Simulation summary

ωB97M-V/SMD//B3LYP-D4 gives the aqueous cleavage of the Si-N bond of Si(NH2)2(OH)-NHSiH3 (a cluster model of silicon nitride) by acid hydrolysis with H3O⁺ (6 further explicit waters, etchant at 1 mol/L, associative path) (remark: this method missed its lab check) an electronic energy of the third intermediate (an adduct) with respect to the isolated reactants of -157.6 kJ/mol, an electronic energy of TS4 relative to separated reactants, 2 H transfers of -91.5 kJ/mol, an E_rel of intermediate 4 (adduct, electronic energy, zero at isolated reactants) of -92.7 kJ/mol, an electronic energy of TS5 relative to separated reactants, H transfer of -79.8 kJ/mol, an electronic energy change from the separated reactants to the fifth intermediate (an adduct) of -107.1 kJ/mol and an electronic energy of the sixth transition state relative to the separated reactants, Si-N breaks of -86.3 kJ/mol.

ωB97M-V/SMD//B3LYP-D4 predicts that cleavage of Ge-O in Ge(OH)₃-OGe(OH)₃ by HOOC-COOH in water, Ge(OH)₃-OGe(OH)₃ being a cluster model of GeO₂ (associative pathway, 3 additional explicit waters, etchant concentration 1 mol/L) (remark: this method missed its lab check) has an electronic energy of the third intermediate (an adduct) with respect to the isolated reactants of -81.8 kJ/mol, an electronic energy of the fourth transition state (hydrogen transfer) relative to the isolated reactants of -65.0 kJ/mol, an E_rel of intermediate 4 (adduct, electronic energy, zero at isolated reactants) of -76.2 kJ/mol, an electronic energy of the fifth transition state relative to the separated reactants (2 H transfers) of -44.6 kJ/mol, an electronic energy change from the separated reactants to the fifth intermediate (an adduct) of -62.0 kJ/mol and a product complex (PC) electronic energy relative to infinitely separated reactants of -78.0 kJ/mol.